formula & symmetry & system & method & remark & result \\
\hline
MgScZn3 & P21/m & neutral Mg-on-Zn antisite (3-fold site), 40-atom cell & DFT (r2SCAN) & - & density of states within about 0.4 eV of the Fermi level 0.471 states/eV per atom \\
Rh2SrAs2 & P2_1/c, monoclinic & - & HSE12s & - & density of states within about 0.4 eV of the Fermi level 0.283 states/eV per atom \\
In3Te2SeS & P-1, triclinic & - & PET-OMat-S (machine-learned potential) & - & shear modulus (Hill average) 18.06 GPa; Young's modulus (Hill average) 45.63 GPa; highest zone-centre vibration of the computed cell 207.1 cm⁻¹; Poisson's ratio (Hill average) 0.264; longitudinal speed of sound in a polycrystal 3.081 km/s; transverse speed of sound in a polycrystal 1.746 km/s \\
MoWTa3 (001) & C2/m, monoclinic & 11.1 Å film & EAM (force field) & - & surface energy 2.85 J/m² \\
LiCa4Sc3 & Cmmm & - & DFT (PBEsol) & - & longitudinal speed of sound in a polycrystal 4.351 km/s; transverse speed of sound in a polycrystal 2.178 km/s; elastic Debye temperature 233.3 K \\
Pd6Pt2V (100) & Fmmm, orthorhombic & 7.7 Å film & r²SCAN+SOC & doubtful: it includes the strain energy of another functional's geometry & surface energy 1.96 J/m² \\
Cu7Ag3 (110) & P4mm, tetragonal & 7.7 Å film & hybrid DFT (HSE06) & doubtful: it includes the strain energy of another functional's geometry & surface energy 1.12 J/m² \\
GaAl2Tl3Se4Te2 & Cm, monoclinic & - & PET-OMAD-S+D3(BJ) (machine-learned potential) & - & volume 27.6 Å³ per atom \\
In2Mg3Ge3N8 & P-4, tetragonal & - & hybrid DFT (HSE06) & - & computed widest gap near the Fermi level 2.675 eV; computed gap between filled and empty levels 2.675 eV \\
Pt3Ag & C2/m & neutral Ag-on-Pt antisite (next to 3 Ag and 9 Pt), 36-atom cell & HSE12 & - & density of states within about 0.4 eV of the Fermi level 0.595 states/eV per atom \\
CdZn3Se2Te2 & P3m1 & Sb substituting for Te (next to 3 Cd and 1 Zn), 12.5% Sb & DFT (LDA) & doubtful: the moment doesn't fit the electron count, so bands are partly filled on this k-mesh & net spin moment of the cell 0.666 μB; largest spin moment on one atom 0.313 μB \\
Rh2Cr (0001) & P6_3/mmc, hexagonal & 6.4 Å film & DFT (PBEsol) & - & density of states within about 0.2 eV of the Fermi level 0.687 states/eV per atom \\
Na3Fr2Br5 (010) & C2/m, monoclinic & 7.0 Å film & HSE12 & - & electron affinity 1.71 eV \\
V5Ti & - & slab cut parallel to the (110) plane, about 14 Å thick ({211} on the underlying cubic axes), with Cr for the outermost V & hybrid DFT (HSE06) & - & density of states within about 0.2 eV of the Fermi level 0.969 states/eV per atom \\
PtPdNi3 & C2/m & neutral Ni vacancy (next to 7 Ni, 2 Pd and 3 Pt), 30-atom cell & DFT (PBEsol) & - & density of states within about 0.4 eV of the Fermi level 1.512 states/eV per atom; spin polarisation near the Fermi level -50.93 %; net spin moment of the cell 15.88 μB; largest spin moment on one atom 0.811 μB \\
ZnCaGe & P6_3/mmc, hexagonal & - & r²SCAN+SOC & - & density of states within about 0.4 eV of the Fermi level 0.229 states/eV per atom \\
NiWSi (001) & Pnma, orthorhombic & 10.4 Å film & DFT (r2SCAN) & - & mean distance to the nearest neighbour 2.351 Å; distance between the film's outermost nuclei 9.255 Å; shortest distance between two atoms 2.236 Å \\
ordered AlTa0.5Nb0.5O4 & Cm, monoclinic & substitutional P impurity at the O site (P_O) (site 6 of 8), 4.17% P & DFT (PBEsol) & - & computed widest gap near the Fermi level 1.508 eV; computed gap between filled and empty levels 0.693 eV \\
Al3Pd & Pnma, orthorhombic & substitutional Ga impurity at the Al site (Ga_Al) (9-fold site), 1 in 24 & SOGGA11 & doubtful: it includes the strain energy of another functional's geometry & substitution energy 0.26 eV \\
AlAuTi & I4mm, tetragonal & substitutional Si impurity at the Al site (Si_Al), 1 in 9 & DFT (PBEsol) & - & density of states within about 0.4 eV of the Fermi level 0.559 states/eV per atom \\
Y4CTe2 & C2/m & - & PET-OMAD-S (machine-learned potential) & - & volume 24.0 Å³ per atom \\
BaAlAsPO8 & P3m1 & - & MACE-MPA-0 (machine-learned potential) & - & bulk modulus 73 GPa \\
PbBaCl4 & P4/mmm, tetragonal & neutral vacancy on the Cl sublattice (V_Cl), 24-atom cell & DFT (r2SCAN) & - & mean outward shift of the defect site's first shell of neighbours -0.069 Å; largest shift of a host atom 0.273 Å \\
glaserite-type V2ScK3O8 & - & neutral vacancy on the O sublattice (v_O) (2-fold site), 42-atom cell & DFT (r2SCAN) & - & mean outward shift of the defect site's first shell of neighbours 0.083 Å; largest shift of a host atom 0.254 Å \\
InPt2Ti2Sb & I-42d, tetragonal & - & DFT (PBEsol) & - & formation energy -0.77 eV per atom \\
ZrSnTe4 & Imma & - & DFT (r2SCAN) & - & volume 33.6 Å³ per atom \\
NiPdY6 & Pmc2_1, orthorhombic & substitutional Ti impurity at the Y site (Ti_Y) (site 2 of 4), 1 in 24 & r²SCAN+rVV10 & doubtful: the moment doesn't fit the electron count, so bands are partly filled on this k-mesh & net spin moment of the cell 6.262 μB; largest spin moment on one atom 1.330 μB \\
Ni3ZnMg4O8 & P-6m2, hexagonal & - & DFT (r2SCAN) & - & net magnetic moment 0.38 μB per atom \\
GaSb & - & slab cut parallel to the (100) plane, about 14 Å thick, with Bi for the outermost Sb & vdW-DF-C09 & - & density of states within about 0.2 eV of the Fermi level 0.417 states/eV per atom \\
Nb3B4 & C2/m, monoclinic & substitutional Se impurity at the B site (Se_B) (9-fold site), 1 in 20 & DFT (r2SCAN) & - & substitution energy 4.95 eV \\
Rb2PBr5 & - & slab cut parallel to the (100) plane, about 12 Å thick (on the ordered crystal's own axes), with I for the outermost Br & DFT (r2SCAN) & - & computed smallest direct gap 2.457 eV \\
CuCoIrSi & F-43m, cubic & substitutional Pd impurity at the Cu site (Pd_Cu), 1 in 8 & DFT (PBEsol) & - & substitution energy 1.00 eV \\